First-principles data

PBEsol predicts that a germanium-for-nitrogen substitution (GeN) in CdCN₂ in #166 (dopant: Ge, 6.25%) has a calculated widest band gap in the vicinity of the Fermi level of 1.023 eV and a calculated electronic gap between occupied and empty levels of 0.000 eV.

Experiment gives Ta2O5 (phase not stated) a band gap of 4.0 eV (approximate). revTPSS predicts that Ta₂O₅ in #65 has a calculated widest band gap in the vicinity of the Fermi level of 2.236 eV and a calculated electronic gap between occupied and empty levels of 2.236 eV.

HSE06 predicts that CaTiF5 in C2/c has a calculated widest band gap in the vicinity of the Fermi level of 4.476 eV, a calculated electronic gap between occupied and empty levels of 3.304 eV and a max. atomic spin moment ms of 0.763 μ_B.

DD-r2SCANH predicts that a neutral S vacancy in MgZn2SSe2 in I-4m2 (54-atom cell) has a calculated widest band gap in the vicinity of the Fermi level of 2.894 eV and a calculated electronic gap between occupied and empty levels of 2.894 eV.

PBEsol predicts that Al₈P₂As₃Sb₃ in #8 has a calculated widest band gap in the vicinity of the Fermi level of 0.739 eV and a calculated electronic gap between occupied and empty levels of 0.739 eV.

HSE06 gives a cadmium-for-tantalum substitution (CdTa) in orthorhombic LaTaO₄ (1 out of 4) a calculated widest band gap in the vicinity of the Fermi level of 2.526 eV, a calculated electronic gap between occupied and empty levels of 1.709 eV, a total spin moment ms of the cell of 3 μ_B and a max. atomic spin moment ms of 0.832 μ_B.

r2SCAN+rVV10 gives potassium on the rubidium site (5-fold site) in Rb2SiS3 in C2/m, No. 12 (1 of 12 replaced) a calculated widest band gap in the vicinity of the Fermi level of 3.204 eV and a calculated electronic gap between occupied and empty levels of 3.204 eV.

evGW@r2SCAN predicts that a neutral S vacancy (site 1 of 3) in Cd4Hg2S5Te in C222 (24-atom cell) has a calculated widest band gap in the vicinity of the Fermi level of 2.103 eV and a calculated electronic gap between occupied and empty levels of 2.103 eV.

Experimentally, undoped Ga2S3 (Cc) has a band gap of 3.2 eV. PBEsol gives Hf substituting for Ga (site 2 of 2) in monoclinic Ga2S3 in Cc (1 in 12) a calculated widest band gap in the vicinity of the Fermi level of 1.638 eV and a calculated electronic gap between occupied and empty levels of 0.000 eV.

CAM-B3LYP gives KInW₂O₈ in #164 a calculated widest band gap in the vicinity of the Fermi level of 9.458 eV and a calculated electronic gap between occupied and empty levels of 9.458 eV.

HSE06 predicts that Na₄Ag₂PSb in #38 has a calculated widest band gap in the vicinity of the Fermi level of 1.147 eV and a calculated electronic gap between occupied and empty levels of 1.147 eV.

DD-RSH-CAM predicts that CdHg₄As₂I₄ in #4 has a calculated widest band gap in the vicinity of the Fermi level of 1.897 eV and a calculated electronic gap between occupied and empty levels of 1.897 eV.

r2SCAN gives a gold-for-magnesium substitution (AuMg) in ordered Mg₀.₅Hg₀.₅Se in #33 (1 out of 8) a calculated widest band gap in the vicinity of the Fermi level of 0.775 eV and a calculated electronic gap between occupied and empty levels of 0.000 eV.

HSE06 gives P substituting for O (site 2 of 4) in CaAl2O4 in P21/m (3.12% P) a calculated widest band gap in the vicinity of the Fermi level of 2.230 eV, a calculated electronic gap between occupied and empty levels of 2.172 eV, a total spin moment ms of the cell of 1 μ_B and a max. atomic spin moment ms of 0.352 μ_B.

DD-PBE0 gives MgAl₂O₄ in #141 a calculated widest band gap in the vicinity of the Fermi level of 8.707 eV and a calculated electronic gap between occupied and empty levels of 8.707 eV.

HSE06 gives a neutral missing phosphorus atom (VP) (next to 3 Ga and 1 In) in InGa₅P₃As₃ in #25 (periodic cell with 24 atoms) a calculated widest band gap in the vicinity of the Fermi level of 0.318 eV and a calculated electronic gap between occupied and empty levels of 0.000 eV.

r2SCAN+rVV10 predicts that Cs2SrCdAs2 in P-4m2 has a calculated widest band gap in the vicinity of the Fermi level of 1.025 eV and a calculated electronic gap between occupied and empty levels of 1.025 eV.

HSE06 predicts that a neutral missing oxygen atom (VO) in SnGeSiO₆ in #149 (periodic cell with 27 atoms) has a calculated widest band gap in the vicinity of the Fermi level of 2.610 eV and a calculated electronic gap between occupied and empty levels of 2.610 eV.

r2SCAN0 gives Ag2HgBr4 in I-42m a calculated widest band gap in the vicinity of the Fermi level of 3.259 eV and a calculated electronic gap between occupied and empty levels of 3.259 eV.

PBEsol gives a germanium-for-tin substitution (GeSn) in SnTi₃O₇ in #11 (1 out of 4) a calculated widest band gap in the vicinity of the Fermi level of 1.490 eV and a calculated electronic gap between occupied and empty levels of 1.490 eV.

LDA predicts that Se substituting for Cl (site 1 of 2) in Cs2NbOCl5 in I4mm (1 in 20) (remark: doubtful) has a calculated widest band gap in the vicinity of the Fermi level of 0.749 eV.

r2SCAN+rVV10 predicts that a neutral Cu interstitial in In6ReO12 in R-3 (38-atom cell) has a calculated widest band gap in the vicinity of the Fermi level of 0.804 eV and a calculated electronic gap between occupied and empty levels of 0.076 eV.

HSE06+D3(BJ) predicts that Al substituting for B (site 1 of 2) in BS2 in P21/c (1 in 16) (remark: doubtful: the cell isn't fully relaxed) has a calculated widest band gap in the vicinity of the Fermi level of 2.982 eV and a calculated electronic gap between occupied and empty levels of 2.982 eV.

PBEsol gives a neutral missing sulfur atom (VS) in RaAg₂SnS₄ in #23 (periodic cell with 32 atoms) a calculated widest band gap in the vicinity of the Fermi level of 0.795 eV and a calculated electronic gap between occupied and empty levels of 0.795 eV.